DFT results

Crystal & Space group & System & Method & Mean radial displacement of the defect's first coordination shell (positive outward) [angstrom] & Largest displacement magnitude among host-lattice atoms [angstrom] \\
\hline
CeCo2P2 & I4/mmm & neutral cerium vacancy defect, 25 atoms per supercell & GGA-PBEsol & -0.006 & 0.025 \\